Simulation summary

1. LiAgV₂O₄F₄ (P2/c, #13): r²SCAN shifted to the HSE06 gap direct absorption onset at α = 1 μm⁻¹ 3.18 eV, calculated energy difference ΔE (absorption onset minus band gap) 0.01 eV, direct absorption onset at α = 10 μm⁻¹ 3.22 eV, α_direct at λ = 589 nm 0.00 per μm, η_max of an ideal 0.5 μm thick solar cell (direct transitions only) 2.9 %
2. YZnSi (P6₃/mmc, #194): r2SCAN formation energy from the elements -0.72 eV per atom
3. ScSbSe3 (R3m): r²SCAN+rVV10 11 component of the elastic stiffness tensor in Voigt notation 94.0 GPa, 12 component of the elastic stiffness tensor in Voigt notation 29.1 GPa, 13 component of the elastic stiffness tensor in Voigt notation 17.0 GPa, 33 component of the elastic stiffness tensor in Voigt notation 50.1 GPa, 44 component of the elastic stiffness tensor in Voigt notation 16.9 GPa, 14 component of the elastic stiffness tensor in Voigt notation -5.9 GPa
4. K₄Tb₃ErSe₈ (R-3m, #166): r²SCAN+rVV10 hull distance 0.0 meV/atom, theoretical density 5.22 g/cc